{"compound": "SmAlGe", "space_group": "I4₁md", "system": "p-type transport", "method": "r²SCAN + SOC", "remark": "The undoped crystal's own electrons and holes change the coefficient by 10 μV/K or more up to 10²⁰ per cm³ at 300 K, up to 10²⁰ at 600 K and up to 10²¹ at 900 K, and the second set's often at heavier doping and lower temperature too. Those values, of which some even have their sign reversed, hang on the overlap, and on giving electrons and holes the same relaxation time. r2SCAN can close a real gap. In the DFT code and without spin-orbit coupling, HSE06 gives these bands no gap", "thermopower S with 1e+18 carriers/cm³ at 300 K [uV/K]": -2, "thermopower S with 1e+19 carriers/cm³ at 300 K [uV/K]": 4, "thermopower S with 1e+20 carriers/cm³ at 300 K [uV/K]": 50, "thermopower S with 1e+21 carriers/cm³ at 300 K [uV/K]": 38}
{"compound": "Pd₃Bi₂S₂", "space_group": "C2/m", "system": "conduction-band electrons", "method": "HSE06 + SOC", "thermopower S with 1e+18 carriers/cm³ at 300 K [uV/K]": -5, "thermopower S with 1e+19 carriers/cm³ at 300 K [uV/K]": -5, "thermopower S with 1e+20 carriers/cm³ at 300 K [uV/K]": -5, "thermopower S with 1e+21 carriers/cm³ at 300 K [uV/K]": -2}
{"compound": "elpasolite-type (NH₄)₂NaInF₆", "system": "conduction-band electrons", "method": "r²SCAN + SOC", "thermopower S with 1e+18 carriers/cm³ at 300 K [uV/K]": -418, "thermopower S with 1e+19 carriers/cm³ at 300 K [uV/K]": -226, "thermopower S with 1e+20 carriers/cm³ at 300 K [uV/K]": -76}
{"compound": "alpha-AlO(OH)", "system": "conduction-band electrons", "method": "HSE06 + SOC", "thermopower S with 1e+18 carriers/cm³ at 300 K [uV/K]": -376, "thermopower S with 1e+19 carriers/cm³ at 300 K [uV/K]": -188, "thermopower S with 1e+20 carriers/cm³ at 300 K [uV/K]": -56}
{"compound": "SrTa₂V₂O₁₁", "space_group": "Cm", "system": "conduction-band electrons", "method": "HSE06 + SOC", "thermopower S with 1e+18 carriers/cm³ at 300 K [uV/K]": -511, "thermopower S with 1e+19 carriers/cm³ at 300 K [uV/K]": -315, "thermopower S with 1e+20 carriers/cm³ at 300 K [uV/K]": -140, "thermopower S with 1e+21 carriers/cm³ at 300 K [uV/K]": -50}
{"compound": "Ba₃Se₂S", "space_group": "P3̄m1", "system": "conduction-band electrons", "method": "r²SCAN + SOC", "thermopower S with 1e+18 carriers/cm³ at 300 K [uV/K]": -500, "thermopower S with 1e+19 carriers/cm³ at 300 K [uV/K]": -304, "thermopower S with 1e+20 carriers/cm³ at 300 K [uV/K]": -128, "thermopower S with 1e+21 carriers/cm³ at 300 K [uV/K]": -33}
{"compound": "Cu₂MgSiTe₃S", "space_group": "Cm", "system": "p-type transport", "method": "HSE06 + SOC", "thermopower S with 1e+18 carriers/cm³ at 300 K [uV/K]": 414, "thermopower S with 1e+19 carriers/cm³ at 300 K [uV/K]": 228, "thermopower S with 1e+20 carriers/cm³ at 300 K [uV/K]": 108, "thermopower S with 1e+21 carriers/cm³ at 300 K [uV/K]": 54}
{"compound": "TlVO2(SO4)·3H2O", "space_group": "P21", "system": "holes", "method": "r²SCAN + SOC", "remark": "The holes are so heavy that they may hop rather than move in bands, which the calculation assumes", "thermopower S with 1e+18 carriers/cm³ at 300 K [uV/K]": 750, "thermopower S with 1e+19 carriers/cm³ at 300 K [uV/K]": 552, "thermopower S with 1e+20 carriers/cm³ at 300 K [uV/K]": 354, "thermopower S with 1e+21 carriers/cm³ at 300 K [uV/K]": 159}
{"compound": "Zn₃Ti₂O₇", "space_group": "Cmc2₁", "system": "p-type transport", "method": "r²SCAN + SOC", "thermopower S with 1e+18 carriers/cm³ at 300 K [uV/K]": 696, "thermopower S with 1e+19 carriers/cm³ at 300 K [uV/K]": 498, "thermopower S with 1e+20 carriers/cm³ at 300 K [uV/K]": 306, "thermopower S with 1e+21 carriers/cm³ at 300 K [uV/K]": 154}
{"compound": "BaNb₂O₆", "space_group": "Pmma", "system": "p-type transport", "method": "r²SCAN + SOC", "thermopower S with 1e+18 carriers/cm³ at 300 K [uV/K]": 724, "thermopower S with 1e+19 carriers/cm³ at 300 K [uV/K]": 526, "thermopower S with 1e+20 carriers/cm³ at 300 K [uV/K]": 331, "thermopower S with 1e+21 carriers/cm³ at 300 K [uV/K]": 149}
{"compound": "CaAgP3O9", "space_group": "P-1", "system": "holes", "method": "r²SCAN + SOC", "remark": "The holes are so heavy that they may hop rather than move in bands, which the calculation assumes", "thermopower S with 1e+18 carriers/cm³ at 300 K [uV/K]": 713, "thermopower S with 1e+19 carriers/cm³ at 300 K [uV/K]": 515, "thermopower S with 1e+20 carriers/cm³ at 300 K [uV/K]": 317, "thermopower S with 1e+21 carriers/cm³ at 300 K [uV/K]": 118}
{"compound": "Na₄OI₂", "space_group": "I4/mmm", "system": "conduction-band electrons", "method": "HSE06 + SOC", "thermopower S with 1e+18 carriers/cm³ at 300 K [uV/K]": -334, "thermopower S with 1e+19 carriers/cm³ at 300 K [uV/K]": -152, "thermopower S with 1e+20 carriers/cm³ at 300 K [uV/K]": -41}